Relaxed structures from a DFT study of the aqueous cleavage of the Ti-O bond of Ti(OH)3-OTi(OH)3 (a cluster model of TiO2) by acid hydrolysis with H3O⁺; 6 further explicit waters, hydrolysis

They can include metastable forms and fragments. Learned potentials proposed many of the starting structures.

The products' complex (21 H, 14 O and 2 Ti atoms, charge +1, singlet), relaxed in B3LYP-D4 in a continuum of water:
37
pbc="F F F"
O 1.677 -1.553 2.298
Ti 2.38 -0.588 0.951
O 4.192 -0.514 1.217
O 2.011 -1.423 -0.642
O 1.668 1.083 0.919
Ti -2.171 0.45 -0.767
O -3.787 0.16 -1.526
O -1.332 1.832 -1.487
O -2.636 1.305 0.839
O -0.479 1.787 2.362
O 1.315 0.074 -2.828
O -1.67 -1.124 0.426
O -1.133 -0.769 -2.186
O -0.205 -2.941 -0.766
O 1.265 2.368 -1.411
O -0.868 -0.827 2.932
H 0.747 -1.398 2.608
H 4.816 -0.14 0.574
H 1.864 -0.908 -1.475
H -4.045 0.542 -2.381
H -0.372 2.116 -1.482
H -3.213 0.827 1.457
H 0.885 1.377 1.466
H -0.503 2.618 2.86
H -1.294 1.766 1.791
H 1.692 0.035 -3.72
H 1.422 1.001 -2.505
H -1.456 -1.013 1.398
H -1.139 -1.9 0.081
H -0.255 -0.414 -2.502
H -0.958 -1.707 -1.959
H -0.134 -3.882 -0.549
H 0.7 -2.541 -0.681
H 1.649 3.256 -1.464
H 1.518 1.988 -0.529
H -1.404 -1.095 3.694
H -0.751 0.152 2.989

The products' complex (21 H, 14 O and 2 Ti atoms, charge +1, singlet), relaxed in B3LYP-D4 in a continuum of water:
37
pbc="F F F"
O 1.298 -2.117 0.997
Ti 0.006 -1.977 -0.662
O 0.863 -0.953 -1.646
O 2.508 0.069 1.772
O -0.957 -0.563 0.613
Ti 0.453 2.608 -0.489
O 0.722 1.555 -2.299
O 2.183 1.992 0.009
O 0.007 2.995 1.559
O -2.203 0.545 -2.673
O -1.754 -1.844 -1.771
O 0.47 4.164 -1.029
O -1.333 1.793 -0.488
O 0.483 -3.697 -1.195
O -1.479 -3.362 0.791
O 0.101 0.643 2.824
H 1.928 -2.854 0.954
H 0.608 3.619 1.997
H 3.41 0.035 2.122
H -0.008 1.635 -2.935
H -1.736 -4.213 0.402
H 0.001 2.168 2.122
H -0.59 -0.311 1.493
H -3.13 0.759 -2.862
H 2.967 2.518 -0.208
H -2.559 -2.206 -1.367
H -1.987 -0.93 -2.151
H -0.094 0.509 3.764
H 2.477 0.807 1.089
H -2.034 2.28 -0.029
H 1.816 -1.3 1.275
H 1.132 -3.811 -1.905
H 0.811 0.564 -2.111
H -2.314 -2.937 1.043
H -1.165 0.318 0.173
H 1.053 0.413 2.69
H -1.953 1.087 -1.871

The products' complex (21 H, 14 O and 2 Ti atoms, charge +1, singlet), relaxed in B3LYP-D4 in a continuum of water:
37
pbc="F F F"
O -2.265 -1.005 0.463
Ti -1.011 -1.914 -0.546
O 0.663 -3.251 -1.633
O -1.872 3.291 -0.535
O 0.505 -1.61 0.599
Ti 1.969 2.011 0.393
O 0.372 1.798 -1.023
O 0.652 0.859 1.654
O 1.133 3.506 1.062
O -1.12 -3.791 0.849
O -2.095 -2.982 -1.569
O 3.308 1.696 1.614
O 2.323 0.02 -0.467
O -0.607 -0.564 -1.763
O -1.929 1.482 1.611
O 3.016 2.759 -0.904
H -3.211 -1.161 0.302
H 0.351 -4.121 -1.929
H 1.441 -3.43 -1.08
H -0.422 2.364 -0.866
H -0.296 1.181 1.682
H -2.084 -3.947 -1.652
H 2.789 2.847 -1.842
H -1.974 -4.252 0.801
H 0.576 -0.097 1.399
H 0.926 -2.325 1.099
H 3.138 1.39 2.518
H -2.574 3.262 -1.204
H -1.741 4.232 -0.339
H 3.222 -0.298 -0.293
H 1.706 -0.697 -0.147
H -0.315 -0.788 -2.661
H -2.016 2.142 0.89
H 0.03 0.9 -1.289
H -2.139 0.615 1.19
H 0.535 3.478 1.825
H -0.984 -3.6 1.791

The reactants' complex (21 H, 14 O and 2 Ti atoms, charge +1, singlet), relaxed in B3LYP-D4 in a continuum of water:
37
pbc="F F F"
O 0.52 -2.088 1.148
Ti -0.852 -0.778 0.198
O -2.092 0.637 -0.173
O -1.658 -2.174 -0.703
O 0.347 -0.222 -0.937
Ti 1.502 1.245 -1.472
O 2.851 0.206 -2.148
O 0.314 1.09 -3.292
O 2.127 2.856 -2.096
O -2.298 0.744 -2.901
O -2.144 -1.217 1.971
O 2.961 -1.044 1.175
O 2.06 1.397 0.36
O -0.02 0.537 1.757
O -0.577 -2.766 3.571
O -0.282 2.498 -0.85
H 0.274 -2.411 2.046
H -2.87 0.775 0.388
H -2.357 -2.71 -0.298
H 2.894 -0.746 -1.967
H 0.405 1.842 -3.897
H 1.681 3.711 -2.181
H -2.349 0.67 -1.916
H -2.613 -0.109 -3.237
H -0.671 0.941 -3.173
H -2.996 -1.631 1.76
H -1.724 -1.789 2.659
H 3.357 -0.989 2.057
H 2.745 -0.11 0.923
H 2.543 2.198 0.616
H 1.456 -1.73 1.208
H 0.788 0.97 1.355
H -0.621 1.26 1.994
H -0.22 -2.395 4.395
H -0.811 -3.685 3.778
H -0.616 3.077 -1.552
H -1.053 1.938 -0.567

The reactants' complex (21 H, 14 O and 2 Ti atoms, charge +1, singlet), relaxed in B3LYP-D4 in a continuum of water:
37
pbc="F F F"
O 0.355 -1.962 1.36
Ti -0.918 -0.745 0.169
O -2.133 0.587 -0.47
O -1.551 -2.25 -0.698
O 0.416 -0.198 -0.804
Ti 1.6 1.261 -1.291
O 3.051 0.222 -1.708
O -0.292 2.482 -1.009
O 2.258 2.845 -1.945
O 2.645 -0.719 1.891
O -2.429 -1.155 1.741
O -1.943 0.5 -3.201
O 1.908 1.561 0.579
O -0.344 0.744 1.721
O -1.19 -2.892 3.433
O 0.681 0.933 -3.239
H -0.032 -2.366 2.17
H -2.999 0.724 -0.058
H -0.99 -2.709 -1.342
H 3.086 -0.717 -1.467
H -1.083 1.915 -0.809
H -2.133 -1.781 2.447
H -0.306 0.75 -3.25
H 3.407 -1.135 1.46
H -0.532 3.013 -1.783
H -2.787 -0.379 2.201
H 1.804 3.673 -2.16
H -1.453 -3.826 3.467
H -2.18 -0.385 -3.517
H 2.33 2.394 0.837
H 1.229 -1.541 1.606
H -0.173 0.371 2.599
H 0.515 1.158 1.423
H -2.13 0.488 -2.229
H -1.018 -2.636 4.353
H 0.833 1.645 -3.879
H 2.499 0.131 1.404

The reactants' complex (21 H, 14 O and 2 Ti atoms, charge +1, singlet), relaxed in B3LYP-D4 in a continuum of water:
37
pbc="F F F"
O 0.898 -1.815 1.379
Ti -0.693 -1.011 0.231
O -2.196 -0.131 -0.347
O -1.016 -2.62 -0.563
O 0.576 -0.281 -0.872
Ti 1.295 1.292 -1.413
O 2.919 1.299 -2.277
O -2.074 0.098 -3.116
O 0.148 2.766 -1.542
O 3.075 -0.331 1.608
O -1.841 -1.582 2.011
O -0.147 -2.899 3.667
O 1.912 1.757 0.314
O -0.308 0.713 1.6
O -1.892 2.509 0.264
O 0.497 0.714 -3.397
H 0.704 -2.232 2.249
H -2.325 0.83 -0.161
H -0.361 -3.328 -0.668
H 3.03 0.957 -3.178
H -2.168 -0.044 -2.144
H -2.669 -2.045 1.806
H 0.588 1.37 -4.106
H 3.812 -0.678 1.082
H -2.323 -0.747 -3.522
H -1.377 -2.123 2.696
H -0.16 3.056 -2.416
H -2.447 3.293 0.388
H -0.18 -3.862 3.786
H 2.243 2.649 0.506
H 1.74 -1.278 1.476
H 0.562 1.114 1.362
H -0.946 1.432 1.39
H 0.037 -2.532 4.546
H -1.203 2.74 -0.409
H -0.475 0.474 -3.355
H 2.768 0.478 1.127
